First-principles data

According to HSE06 ΔSCF on r2SCAN geometries, a random atom in low-density a-InGaZnO4 model with ρ = 4.75 g·cm⁻³ (free of defects) (remark: not checked against measurements; a learned potential made the glass) has an In 3d core-level binding energy shift relative to the In average in the defect-free film (maximum over 16 sites) of 0.43 eV, an In 3d XPS BE shift variability between sites (1 SD, n = 16) of 0.28 eV, a mean shift in O 1s core-electron binding energy (ΔCEBE) across 64 sites, measured from the oxygen average in the defect-free film of -0.04 eV, a lowest of 64 site-resolved oxygen 1s binding-energy shifts, with the oxygen mean in the defect-free film taken as zero of -0.91 eV, an O 1s core-level binding energy shift relative to the O average in the defect-free film (maximum over 64 sites) of 0.85 eV and an O 1s XPS BE shift variability between sites (1 SD, n = 64) of 0.38 eV.